compound  case  method  remark  axial hyperfine parameter b of ⁹¹Zr (defined by A∥ = a + 2b) [MHz]
baddeleyite (zirconium oxide)  aluminum substitutional on zirconium complexed with a fluorine interstitial, charge -1, spin 1/2, about C1 symmetry, nucleus: Zr with 8 O at 2.05 to 2.36 Å, 2.23 Å from the atom with the most spin  r2SCAN on HSE06 geometries  this charge is never the stable one; the isotropic part lacks core polarization; in a test radical the isotropic part was over 25% off the all-electron value  0.41